Calculated properties

SbAlO₃ in R3m was studied in GGA-PBEsol, where its elastic constant C44 equals 39.25 GPa, its Poisson's ratio (Hill average) equals 0.284, its longitudinal speed of sound in a polycrystal equals 5.791 km/s, its transverse speed of sound in a polycrystal equals 3.180 km/s and its elastic Debye temperature equals 471.4 K.
Within WC, a Sc-for-In substitution in InPd in Pm3̄m (1 out of 16) is found to have a density of states within about 0.4 eV of the Fermi level of 0.388 states/eV per atom.
Within PET-OMAD-S (machine-learned potential), Al₃Pd₂RhHf₃ in P6̄2m is found to have a bulk modulus of 143 GPa.
Within BEEF-vdW, a Ga-for-In substitution in InPd₂Np₂ in P4/mbm (1 out of 6) (remark: not the ground state) is found to have a largest spin moment on one atom of 3.847 μB.
A neutral Na-on-Ca antisite in NaCaClBr2 in Cmcm (30-atom cell) was studied in TASK, where its net spin moment of the cell equals 1 μB and its largest spin moment on one atom equals 0.115 μB.
MgSrO₂ in P3₁21 was studied in HSE, where its bulk modulus equals 94 GPa.
The (110) surface of Rb2TeO2F4 in C2/m (20.7 Å film) was studied in HSE, where its ionization potential equals 6.91 eV.
Within GGA-PBEsol, a (110)-oriented surface of CsCl-type ZnSc (thickness t = 14.0 Å) is found to have a density of states within about 0.2 eV of the Fermi level of 1.113 states/eV per atom.